According to DFT (r2SCAN), Al2Ga2Yb (I4/mmm, No. 139) has a bulk modulus B of 69 GPa.
At the hybrid DFT (HSE06) level, Cu3IrPt2 (Pmmm, No. 47) shows a bulk modulus B of 209 GPa.
According to MACE-MPA-0 (machine-learned potential), Li5O4Rh (C2/m, No. 12) has a bulk modulus B of 78 GPa.
According to PET-OMAD-S+D3(BJ) (machine-learned potential), HfK2Li2Te4 (C2/m, No. 12) has a bulk modulus B of 31 GPa.